Computed values

## Sc6Mg2CO (No. 225)
r2SCAN results
closest Sc–C contact distance: 2.26 Å
closest Sc–O contact distance: 2.29 Å
closest Sc–Mg contact distance: 3.22 Å

## Sr2Ir2Al3 (No. 12)
r2SCAN results
ε1 at 633 nm: -3.2
dielectric loss factor ε″ at 633 nm wavelength: 9.9

## Y6Rh2In (No. 71)
r2SCAN results
modulus of rigidity: 29.3 GPa
elastic modulus: 76.6 GPa
Poisson ratio: 0.30
crystal density: 5.99 g/cm³
bulk modulus: 65.0 GPa
AU: 0.09

## BiRuO4 (P21/c)
r2SCAN results
energy above the ground-state hull: 0.0 meV/atom
atomization energy per atom: 4.52 eV/atom
crystal density: 8.21 g/cm³
formation energy with SOC: -1.110 eV/atom

## NiAlIO6 (No. 102)
r2SCAN shifted to the HSE06 gap results
long-wavelength refractive index: 2.01
optical dielectric constant: 4.03
optical constant n at 589 nm: 2.06
birefringence in the long-wavelength limit: 0.085
birefringence (λ = 589 nm): 0.081
Abbe number: 23

## YMn2Si3 (No. 63)
r2SCAN results
plasma energy ħω_p: 2.04 eV
r.m.s. Fermi speed: 2.74 ×10⁵ m/s
product of resistivity and mean free path: 35.4 ×10⁻¹⁶ Ω m²
lowest free-carrier plasma energy: 1.89 eV
maximum plasma frequency: 2.23 eV
resistivity–mean free path product along the best axis: 29.2 ×10⁻¹⁶ Ω m²

## CaY3Ti4O12 (No. 1)
r2SCAN+U results
fully spin-polarised energy range at the top of the valence band: 0.11 eV
E_CBM(opposite spin) − E_CBM: 0.01 eV

## Rb2K(CO3)2 (No. 12)
r2SCAN results
average Bader charge of Rb: 0.89 e
average Bader charge of K: 0.88 e
average Bader charge of C: 2.38 e
average Bader charge of O: -1.24 e